Simulation summary

Task: estimate the DFT (r2SCAN) result for an O atom (bonded to 2 In and 1 Ga; 3.57 Å from the defect) at an O vacancy with one H 2.5 Å away (charge -1; as H on metal; the missing O was bonded to 3 In and 1 Ga; the metals nearest to the vacant site are Ga at 1.6 Å, In at 2.1 Å, In at 2.2 Å, In at 2.4 Å and In at 3.6 Å) in a-In–Ga–Zn–O with cation ratio In:Ga:Zn = 10:1:1 (remark: not checked against measurements; a learned potential made the glass; the structure isn't a minimum in HSE06; metals trap two of the electrons, and in HSE06 such forms are almost never as stable as charge +1; without the cell's charged background, about 0.2 eV higher per unit of positive charge; with the core hole its sign may differ).
Answer: initial-state ΔBE(O 1s) vs. the O mean in the defect-free film -0.09 eV and initial-state contribution to the O 1s binding energy shift, referenced to the same atom with no defect present -0.07 eV